First-principles data

* TaP (I41md), free-standing 1.14 nm thick (001) film, 8 atomic layers, unlike faces with the top one Ta-terminated, with 9 Cl atoms/nm² adsorbed in an ordered layer on the top face, 300 K, current along the less conductive in-plane <100> axis: r2SCAN meta-GGA (remark: not checked against measurements) Sharvin conductance per unit width with E$_{F}$ shifted by -0.2 eV 4.89 G₀/nm, Sharvin conductance per unit width with E$_{F}$ shifted by -0.1 eV 4.24 G₀/nm, Sharvin conductance per unit width with E$_{F}$ shifted by +0.1 eV 2.34 G₀/nm, Sharvin conductance per unit width with E$_{F}$ shifted by +0.2 eV 1.84 G₀/nm